| Formula | Space group | Case | Functional | Remark | net magnetic moment μ [μ_B/atom] |
|---|---|---|---|---|---|
| hafnium cobalt arsenide HfCo4As2 | P42/mnm, #136 | - | r²SCAN | - | 0.85 |
| intermetallic Ir2Co | - | slab model of the (110) surface, film thickness ~9 Å, {100}-oriented with respect to the parent cubic axes, Rh in place of the outermost Co | MS-PBEl | - | 0.26 |
| francium iron fluoride Fr3FeF6 | Fm-3m, #225 | (110) face, thickness t = 6.8 Å | r2SCAN+rVV10 | - | 0.50 |
| NaCl-type PuSe | - | - | GGA-PBEsol | - | 2.86 |
| (10-10)-oriented intermetallic Fe3Co2Pt surface | P-3m1, #164 | thickness t = 14.0 Å | GGA-PBEsol | doubtful: the cells may differ in a second way, such as a distortion that only some of them made, so their differences needn't come from the stated change | 2.03 |
| magnesium manganese gallium nitride Mg2MnGaN4 | Pmn21, #31 | (110) face, thickness t = 8.5 Å | GGA-PBEsol | - | 0.25 |
| zirconium molybdenum oxide ZrMoO4 | I41/amd, #141 | (110) face, thickness t = 5.3 Å | TM | - | 0.33 |
| NiC4N2H8O4 | C2/m | sheet, 1 layer | PBEsol+U+SOC | - | 0.11 |
| (11-20)-oriented intermetallic CoAgCu5 surface | R3m, #160 | thickness t = 5.2 Å | r²SCAN | - | 0.28 |
| intermetallic AlCoNiAg | Pmmm, #47 | - | HSE | doubtful: it relaxed to a cell whose proportions differ from the given one's by over 8% | 0.45 |
| intermetallic Co4Ni5 | I4/mmm, #139 | - | HISS | - | 1.29 |
| intermetallic MgTm | Pm-3m, #221 | - | DFT-LDA | - | 0.58 |
| lead iron bismuth oxide Pb2FeBiO6 | C2/m, #12 | - | HSE | not the ground state | 0.30 |
| manganese cobalt gold nitride Mn2Co4Au2N | I4/mmm, #139 | - | GGA-PBEsol | - | 1.16 |
| (100)-oriented intermetallic Mn2Ga5 surface | P4/mbm, #127 | thickness t = 13.0 Å | r²SCAN | - | 0.83 |
| C1 Ni1 O5 | P1, #1 | - | r²SCAN | doubtful: the run may have ended in a false, metastable or unconverged electronic or spin state | 0.29 |